| Crystal | System | Method | Expectation value of the S² operator with the atoms 0.9 Å apart | Expectation value of the S² operator with the atoms 1 Å apart | Expectation value of the S² operator with the atoms 1.1 Å apart | Expectation value of the S² operator with the atoms 1.2 Å apart | Expectation value of the S² operator with the atoms 1.3 Å apart | Expectation value of the S² operator with the atoms 1.4 Å apart |
|---|---|---|---|---|---|---|---|---|
| an isolated pair of neutral Pd and Ir atoms | lowest electronic state found, spin-unrestricted | scalar-relativistic r2SCAN | 3.76 | 3.76 | 3.76 | 3.75 | 3.76 | 3.76 |